Calculated properties

Crystal  Symmetry  Case  Functional  Remark  Result  measured
Sr2Hf3O8 (strontium hafnium oxide)  C2/m, No. 12  -  an optimally tuned hybrid with spin-orbit coupling  -  calculated band gap 7.02 eV  -
In17Al6SbO36  P1, No. 1  -  HSE06 hybrid DFT  -  calculated band gap with spin-orbit coupling 1.61 eV  -
Sb3Te2  R-3m, No. 166  -  r2SCAN meta-GGA  -  adsorption energy of H by r2SCAN -0.023 eV; adsorption energy of CO by r2SCAN -0.06 eV; adsorption energy of H less that of CO by r2SCAN 0.04 eV  -
V2P3O10  P21/m, No. 11  -  r²SCAN+U  -  volume 11.7 Å³/atom  -
Sc6Cu5Ge (scandium copper germanide)  Immm, No. 71  -  r2SCAN meta-GGA  -  energy of the cheapest swap of two unlike atoms -0.03 eV  -
Hg3CdTe4  P-43m  interstitial Cl  the study of a defect (r²SCAN+rVV10, against HSE06's band edges)  -  defect's formation energy in mid-gap, under the growth that favours it 1.34 eV; interstitial's formation energy in mid-gap, from its element -0.29 eV  -
NiTeO4(1 1 -1) surface  P21/c, No. 14  -  r2SCAN meta-GGA  with the H2O and NH3 split  adsorption energy of H2O on a metal or metalloid ion less that of NH3 -0.19 eV  -
Cs8Cu16IrV7Se32  P1, No. 1  -  r²SCAN+rVV10  -  density 5.16 g/cm³; energy above competing phases 29 meV/atom; cohesive energy 3.92 eV/atom  -
Ca2Ga2GeO7  P21, No. 4  -  r²SCAN+rVV10  -  formation energy -2.54 eV/atom  -
CoAl2F9  P-3m1  -  r2SCAN meta-GGA  -  magnetic moment 0.00 μB/atom  -
Mn3Co4Si (manganese cobalt silicide)  R-3m, No. 166  -  r2SCAN meta-GGA  -  calculated band gap 0.00 eV  -
Th4Pd15Zn intermetallic  P4/mmm, No. 123  -  BEEF-vdW  -  magnetic moment 0.00 μB/atom  -
La12Sn5Se28 (lanthanum tin selenide)  P1, No. 1  -  HSE06 hybrid DFT  -  calculated band gap with spin-orbit coupling 1.40 eV  -
Cs2GaF5 (cesium gallium fluoride)  P4/mmm, No. 123  -  G0W0 with the Bethe-Salpeter equation (from r²SCAN)  estimated for the indirect exciton, with the direct one at 8.58 eV  calculated optical gap by G0W0 and the Bethe-Salpeter equation 8.38 eV  -
Ca3Cu3Ga8  Immm  (100) surface  r2SCAN meta-GGA  -  work function 3.92 eV  -
Sc7AsS5  Cmcm, No. 63  -  r²SCAN+rVV10  the magnetic order is undecided  largest atomic moment 0.10 μB; magnetisation 0.03 T; size of the spin polarisation at Fermi level 1 %  -
Bi3AsSe3  P21/m  -  r²SCAN+rVV10  -  formation energy -0.27 eV/atom  -
Cs4Mg3Cl10 (cesium magnesium chloride)  I4/mmm, No. 139  anion: Cl  r²SCAN+rVV10  -  energy of hydrolysis to HCl 0.25 eV per H₂O  -
Ti2MoHg intermetallic  Fm-3m, No. 225  -  r2SCAN meta-GGA  -  shear modulus 52 GPa; Young's modulus 140 GPa  -
Ag2HgSiSe4(0 1 0) surface  Pc, No. 7  -  r²SCAN+rVV10  -  surface energy 0.24 J/m2  -
chalcopyrite CuGaS2  -  -  r²SCAN, averaged at 300 K, over all directions  -  mean hole mass 0.91 mₑ  hole mass 0.69 m_e (chalcopyrite)
Ni24Ge8C  P4/mmm, No. 123  spin-paired calculation  r2SCAN meta-GGA  -  volume 11.0 Å³/atom  -
CaLa2Ni6 intermetallic  P6/mmm, No. 191  -  r2SCAN meta-GGA  -  volume 18.6 Å³/atom  -
Na2ZrN2 (sodium zirconium nitride)  P-3m1, No. 164  -  HSE06 hybrid DFT  -  calculated band gap 0.00 eV  -
sigma-phase Nb2Pt  -  -  r2SCAN meta-GGA  -  formation energy -0.54 eV/atom  -
Na3SrTa4O12 (sodium strontium tantalum oxide)  Amm2, No. 38  (0 1 0) slab  r2SCAN meta-GGA  -  surface energy 1.27 J/m2  -
CaGe (calcium germanide)  Cmcm, No. 63  -  DFT (PBEsol)  -  shear modulus 36 GPa; Young's modulus 88 GPa  -
Bi8NiAl7(BO3)16  C2, No. 5  -  r2SCAN meta-GGA  -  formation energy -2.37 eV/atom  -
Y3AcBi8Ta4O28  P2/m, No. 10  -  r²SCANh  -  volume 14.7 Å³/atom  -
Zr10Sn3Bi3 intermetallic  P-62m, No. 189  -  r²SCAN+rVV10  -  formation energy -0.56 eV/atom  -
Te17Se12  P1, No. 1  -  HSE06 hybrid DFT  -  complexity factor of the holes in HSE06 1.4; hole mass in HSE06, in the lightest direction 0.43 mₑ; hole mass in HSE06, in the heaviest direction 3.35 mₑ; least vertical distance from the holes' band to the next, near its edge, in HSE06 0.12 eV; assured complexity factor of the holes in HSE06 1.4; assured density-of-states mass of the holes in HSE06 1.18 mₑ  -
YZrCo6 intermetallic  R3m, No. 160  -  r2SCAN meta-GGA  -  largest atomic moment 1.72 μB; magnetisation 0.80 T; size of the spin polarisation at Fermi level 56 %; lead of parallel spins over the best other order 24 meV per magnetic atom  -